Na4CeNp3Te8 (space group R-3m); r2SCAN+rVV10; shortest Np–Te distance: 3.17 angstrom; shortest Ce–Te distance: 3.18 angstrom; shortest Na–Te distance: 3.22 angstrom
Sc8RhGa3 (space group P6_3mc); DFT (r2SCAN); shortest Sc–Rh distance: 2.58 angstrom; shortest Sc–Ga distance: 2.75 angstrom
KLiNd2Mo4O16 (space group C2/c); DFT (r2SCAN); shortest Mo–O distance: 1.73 angstrom; shortest Li–O distance: 2.01 angstrom; shortest Nd–O distance: 2.37 angstrom; shortest K–O distance: 2.73 angstrom
TiMn2Co (space group F-43m); DFT (r2SCAN); shortest Mn–Mn distance: 2.59 angstrom; shortest Ti–Co distance: 2.59 angstrom; shortest Ti–Mn distance: 2.59 angstrom
NiAsSe (space group Pca2_1); DFT (r2SCAN); shortest Ni–As distance: 2.40 angstrom; shortest Ni–Se distance: 2.45 angstrom
Ba3In2Al (space group P2_1/c); DFT (r2SCAN); shortest In–Al distance: 2.77 angstrom; shortest Ba–In distance: 3.50 angstrom
AuBe12 (space group I4/mmm); DFT (r2SCAN); shortest Be–Be distance: 2.12 angstrom; shortest Au–Be distance: 2.58 angstrom
Zr2Pt4Zn3 (space group C2/m); DFT (r2SCAN); shortest Zn–Zn distance: 2.46 angstrom; shortest Pt–Zn distance: 2.69 angstrom; shortest Zr–Pt distance: 2.77 angstrom
Rb4U3SnS12 (space group Im-3m); r2SCAN+rVV10; shortest U–S distance: 2.46 angstrom; shortest Sn–S distance: 2.70 angstrom; shortest Rb–S distance: 3.65 angstrom
Zr2TiPt (space group P4/mmm); DFT (r2SCAN); shortest Zr–Pt distance: 2.90 angstrom; shortest Zr–Ti distance: 2.96 angstrom
HfRhCu2 (space group I4/mmm); DFT (r2SCAN); shortest Cu–Cu distance: 2.63 angstrom; shortest Hf–Rh distance: 2.63 angstrom
KBa2V2F11 (space group C2/m); r2SCAN+U; shortest V–F distance: 1.92 angstrom; shortest Ba–F distance: 2.76 angstrom; shortest K–F distance: 2.91 angstrom
Cs4SrCl6 (space group R-3c); r2SCAN+rVV10; shortest Sr–Cl distance: 2.87 angstrom; shortest Cs–Cl distance: 3.41 angstrom
LaNiPdAl (space group R3m); DFT (r2SCAN); shortest Ni–Al distance: 2.51 angstrom; shortest Pd–Al distance: 2.55 angstrom; shortest La–Ni distance: 3.00 angstrom
Hg2TeSe (space group R3m); r2SCAN+rVV10; shortest Hg–Se distance: 2.65 angstrom; shortest Hg–Te distance: 2.79 angstrom
Cs3Cu2NpBr9 (space group P-3m1); r2SCAN+U+rVV10; shortest Cu–Br distance: 2.44 angstrom; shortest Np–Br distance: 2.76 angstrom; shortest Cs–Br distance: 3.72 angstrom
C8H14N6S2Zn (space group P-1); r2SCAN+rVV10; shortest N–H distance: 1.01 angstrom; shortest C–H distance: 1.09 angstrom; shortest C–N distance: 1.30 angstrom; shortest C–S distance: 1.76 angstrom; shortest Zn–N distance: 2.07 angstrom
PdAu6Zn2 (space group C2/m); DFT (r2SCAN); shortest Pd–Zn distance: 2.69 angstrom; shortest Au–Zn distance: 2.71 angstrom; shortest Pd–Au distance: 2.81 angstrom
YAsS3 (space group Ama2); r2SCAN+rVV10; shortest As–S distance: 2.26 angstrom; shortest Y–S distance: 2.73 angstrom
KTlCdF6 (space group P312); DFT (r2SCAN); shortest Tl–F distance: 2.18 angstrom; shortest Cd–F distance: 2.24 angstrom; shortest K–F distance: 2.67 angstrom
K4NaCd3F12 (space group Im-3m); DFT (r2SCAN); shortest Cd–F distance: 2.12 angstrom; shortest Na–F distance: 2.22 angstrom; shortest K–F distance: 3.07 angstrom
AgAs2O6 (space group C2/c); DFT (r2SCAN); shortest As–O distance: 1.64 angstrom; shortest Ag–O distance: 2.12 angstrom
NpSb2O6 (space group C2/m); r2SCAN+rVV10; shortest Np–O distance: 1.79 angstrom; shortest Sb–O distance: 1.96 angstrom
BaSn2Bi3 (space group Pmmn); r2SCAN+rVV10; shortest Sn–Bi distance: 3.03 angstrom; shortest Ba–Bi distance: 3.55 angstrom